First-principles data

1. ZnMg$_4$Se$_5$ (R3m): PBEsol atomic volume 25.4 A^3/atom
2. Nb$_{15}$Ti (Pm$\bar{3}$m), +0.8% biaxial strain in the (110) plane: HISS atomic volume 17.9 A^3/atom
3. CoEuGe$_3$ (I4mm): PET-OMat-S (machine-learned potential) atomic volume 18.6 A^3/atom
4. Zn2In3MnS8 (R-3m): LDA (remark: doubtful) atomic volume 19.4 A^3/atom